Simulation summary

Q: What does DFT-r2SCAN give for an O atom (bonded to 1 In and 2 Ga; 2.77 Å from the defect) at an O vacancy (charge 0; the missing O was bonded to 3 Ga; nearest metals Ga at 1.4 Å, Ga at 1.6 Å, Ga at 2.8 Å, Ga at 3.2 Å and Ga at 3.4 Å) in amorphous oxide of In and Ga in the atomic ratio 1:5 (remark: not checked against measurements; a learned potential made the glass; with the core hole its sign may differ)?
A: The initial-state oxygen 1s core-electron binding energy minus its mean value in the film without defects is -0.22 eV and the initial-state O 1s core-level binding energy shift relative to the same atom in the defect-free structure is -0.29 eV.

Q: What does DFT-r2SCAN give for an O atom (neighbours Ga at 1.85 Å (which has 4 O), Zn at 1.99 Å (4 O), In at 2.17 Å (6 O), In at 2.43 Å (4 O); 3.06 Å from the defect) at an O vacancy holding two H (charge 0; as two H on metals; the missing O was bonded to 3 In and 1 Ga; nearest metals Ga at 1.8 Å, In at 2.3 Å, In at 2.4 Å, In at 2.5 Å and In at 3.6 Å) in amorphous oxide with a metal composition of In:Ga:Zn = 10:1:1 (remark: not checked against measurements; a learned potential made the glass; includes a lasting rearrangement of the glass; with the core hole its sign may differ)?
A: The initial-state oxygen 1s core-electron binding energy minus its mean value in the film without defects is 0.10 eV and the initial-state O 1s core-level binding energy shift relative to the same atom in the defect-free structure is -0.49 eV.